DFT results

1. Mg2HfGe3O10 in Cm: HSE06 (remark: doubtful: it includes the strain energy of another functional's geometry) energy of mixing from MgGe2O5 and MgHf2O5 in the Cmcm structure 31.62 meV/atom